| Compound | Space group | Functional | Wavelength of the reflectance dip [nm] | Reflectance R(λ_dip) [%] |
|---|---|---|---|---|
| Sc4AlN2S | P-6m2 | r2SCAN meta-GGA | 620 | 39 |
| Sc6P2O | P2_1/c | r2SCAN meta-GGA | 410 | 29 |
| Y8CP3Se3 | R-3m | r2SCAN meta-GGA | 610 | 18 |
| Y3Al3Sn2 | Cmcm | r2SCAN meta-GGA | 520 | 50 |
| BaZnAl2 | R3m | r2SCAN meta-GGA | 460 | 48 |
| NiPSe4 | C2/m | r2SCAN+rVV10 | 550 | 39 |
| Sc5IrPt2 | Pbam | r2SCAN meta-GGA | 440 | 40 |
| SrRh3B2 | P6/mmm | r2SCAN meta-GGA | 390 | 38 |
| Mn2CoB2 | Cmmm | r2SCAN meta-GGA | 420 | 47 |
| PtAuSn4 | P4/mmm | r2SCAN meta-GGA | 420 | 52 |
| La2AuSb4 | P-4m2 | r2SCAN+rVV10 | 600 | 40 |
| Y3Sc4S8 | C2/m | r2SCAN meta-GGA | 510 | 5 |